Zn_Al substitution at the CSL Σ5 (310)[001] symmetric tilt boundary in θ CuAl<sub>2</sub>, solute swapped for an Al atom 1.5 Å from the plane of the boundary, one per 0.91 nm² of boundary area by r²SCAN (remark: not checked against measurements) → E<sub>seg</sub> relative to a substitutional site in bulk CuAl<sub>2</sub> (negative if bound) -0.07 eV